Formula; Method; Remark; Thermal conductivity (Allen-Feldman, 300 K) [W/m·K]; Thermal diffusivity (300 K) [mm²/s]
non-crystalline Ge–As–Te–Se (44 at.% Ge, 8 at.% As, 24 at.% Te and 24 at.% Se); r2SCAN+rVV10; "a learned potential made the glass; this method failed its lab check; its conductivities tend to be low"; 0.175; 0.126
non-crystalline Zr-Al-Si-Hf-O-N (cation ratio Zr:Al:Si:Hf = 52:24:19:5, N/(N+O) = 0.36); r2SCAN+rVV10; "a learned potential made the glass; this method failed its lab check; its conductivities tend to be low"; 0.937; 0.396
amorphous Si52La25Zr23 oxynitride with 12% N; r2SCAN+rVV10; "a learned potential made the glass; this method failed its lab check; its conductivities tend to be low"; 0.708; 0.341
non-crystalline Ge–Te–Se (27 at.% Ge, 23 at.% Te and 50 at.% Se); r2SCAN+rVV10; "a learned potential made the glass; this method failed its lab check; its conductivities tend to be low"; 0.131; 0.107
non-crystalline Si–Sb–Te (18 at.% Si, 19 at.% Sb and 63 at.% Te); r2SCAN+rVV10; "a learned potential made the glass; this method failed its lab check; its conductivities tend to be low"; 0.124; 0.112
non-crystalline Si0.58Al0.32B0.1Ox; r2SCAN+rVV10; "a learned potential made the glass; this method failed its lab check; its conductivities tend to be low"; 0.930; 0.515
non-crystalline Ge–As–Te–S (7 at.% Ge, 7 at.% As, 63 at.% Te and 23 at.% S); r2SCAN+rVV10; "a learned potential made the glass; the alloy has partly unmixed; this method failed its lab check; its conductivities tend to be low"; 0.140; 0.118
non-crystalline Ge–As–Se (13 at.% Ge, 35 at.% As and 52 at.% Se); r2SCAN+rVV10; "a learned potential made the glass; this method failed its lab check; its conductivities tend to be low"; 0.142; 0.106
C0.48H0.27Si0.25 glass (2.115 g/cm3); r2SCAN+rVV10; "a learned potential made the glass; this method failed its lab check; its conductivities tend to be low"; 0.792; 0.437
amorphous Si69La21Al10 oxide; r2SCAN+rVV10; "a learned potential made the glass; this method failed its lab check; its conductivities tend to be low"; 0.731; 0.385
non-crystalline Si-Al-O-N (cation ratio Si:Al = 82:18, N/(N+O) = 0.67); r2SCAN+rVV10; "a learned potential made the glass; this method failed its lab check; its conductivities tend to be low"; 1.34; 0.639
C0.52H0.37Si0.11 glass (1.723 g/cm3); r2SCAN+rVV10; "a learned potential made the glass; this method failed its lab check; its conductivities tend to be low"; 0.697; 0.418
non-crystalline Ge–As–Se (16 at.% Ge, 17 at.% As and 67 at.% Se); r2SCAN+rVV10; "a learned potential made the glass; this method failed its lab check; its conductivities tend to be low"; 0.142; 0.109
non-crystalline Sn0.43Ga0.37Al0.13Zn0.07Ox; r2SCAN+rVV10; "a learned potential made the glass; this method failed its lab check; its conductivities tend to be low"; 0.822; 0.328
non-crystalline La0.5Pb0.19Hf0.17Bi0.14Ox; r2SCAN+rVV10; "a learned potential made the glass; this method failed its lab check; its conductivities tend to be low"; 0.593; 0.290
non-crystalline Nb0.53La0.47Ox; r2SCAN+rVV10; "a learned potential made the glass; this method failed its lab check; its conductivities tend to be low"; 0.690; 0.316
non-crystalline Hf0.31Al0.3Ti0.21Y0.18Ox; r2SCAN+rVV10; "a learned potential made the glass; this method failed its lab check; its conductivities tend to be low"; 0.927; 0.365
non-crystalline Zr-Al-O-N (cation ratio Zr:Al = 61:39, N/(N+O) = 0.44); r2SCAN+rVV10; "a learned potential made the glass; this method failed its lab check; its conductivities tend to be low"; 0.995; 0.418
amorphous As39Sb16Ge8Te37; r2SCAN+rVV10; "a learned potential made the glass; this method failed its lab check; its conductivities tend to be low"; 0.150; 0.114
amorphous Ta65Sc35 oxide; r2SCAN+rVV10; "a learned potential made the glass; this method failed its lab check; its conductivities tend to be low"; 0.807; 0.342
non-crystalline zinc indium tin oxide (Zn0.79In0.13Sn0.08O1.145); r2SCAN+rVV10; "a learned potential made the glass; this method failed its lab check; its conductivities tend to be low"; 0.802; 0.297
non-crystalline Zn0.57Al0.18Si0.18Sn0.07Ox; r2SCAN+rVV10; "a learned potential made the glass; this method failed its lab check; its conductivities tend to be low"; 0.754; 0.299
non-crystalline Al0.44Ta0.39Hf0.17Ox; r2SCAN+rVV10; "a learned potential made the glass; this method failed its lab check; its conductivities tend to be low"; 0.779; 0.327
amorphous As46Te54; r2SCAN+rVV10; "a learned potential made the glass; this method failed its lab check; its conductivities tend to be low"; 0.131; 0.105
non-crystalline Hf0.31La0.24Sr0.24Al0.21Ox; r2SCAN+rVV10; "a learned potential made the glass; this method failed its lab check; its conductivities tend to be low"; 0.683; 0.314
non-crystalline Hf0.44Sc0.44Y0.12Ox; r2SCAN+rVV10; "a learned potential made the glass; this method failed its lab check; its conductivities tend to be low"; 0.888; 0.350
amorphous Ti65Pb19Nb16 oxide; r2SCAN+rVV10; "a learned potential made the glass; this method failed its lab check; its conductivities tend to be low"; 0.873; 0.361
amorphous Ge50Sb20S30; r2SCAN+rVV10; "a learned potential made the glass; this method failed its lab check; its conductivities tend to be low"; 0.220; 0.143
amorphous Hf76Al24 oxynitride with 50% N; r2SCAN+rVV10; "a learned potential made the glass; this method failed its lab check; its conductivities tend to be low"; 0.781; 0.318
non-crystalline Ga-In-O (cation ratio Ga:In = 68:32); r2SCAN+rVV10; "a learned potential made the glass; this method failed its lab check; its conductivities tend to be low"; 0.816; 0.321
non-crystalline Al0.75Hf0.25Ox; r2SCAN+rVV10; "a learned potential made the glass; this method failed its lab check; its conductivities tend to be low"; 1.08; 0.436
non-crystalline zinc tin oxide (Zn0.55Sn0.45O1.45); r2SCAN+rVV10; "a learned potential made the glass; this method failed its lab check; its conductivities tend to be low"; 0.817; 0.310